Calculated properties

formula & space group & functional & result \\
\hline
L12 YPt$_{3}$ & - & DFT (r2SCAN) & absorption of a small sphere in water (400 to 700 nm) 8.3 μm²/μm³; absorption of a small sphere in water (700 to 1350 nm) 5.5 μm²/μm³ \\
RbSrCeCl$_{6}$ & P$\bar{3}$1c & r2SCAN+U & nearest neighbours (Ce–Cl) 2.78 Å; nearest neighbours (Sr–Cl) 2.90 Å; nearest neighbours (Rb–Cl) 3.32 Å \\
Ac2BrF5 & Immm & DFT (r2SCAN) & electron density of states mass 0.45 m_e; effective density of conduction states at 300 K 7.5e+18 per cm³; distance to the next conduction band 1.31 eV; hole mass 7.7 m_e; hole density of states mass 11 m_e; effective density of valence states at 300 K 9.1e+20 per cm³ \\
C$_{12}$H$_{10}$CrO$_{3}$S & P2$_{1}$ & r2SCAN+rVV10 & mean electron effective mass 9.70 electron masses \\
NiBi3Te & P21/m & r2SCAN+rVV10 & volume 28.1 Å³ per atom \\
La$_{3}$Pd$_{4}$Ga$_{4}$ & Immm & DFT (r2SCAN) & colour CIELAB (L*) 75; colour CIELAB (a*) 4; colour CIELAB (b*) 6; colour CIELAB (C*) 7 \\
SrYMnS$_{4}$ & P$\bar{1}$ & DFT (r2SCAN) & formation energy -1.82 eV per atom \\
TiAg$_{3}$Au$_{6}$ & P2$_{1}$/m & DFT (r2SCAN) & volume 17.3 Å³ per atom \\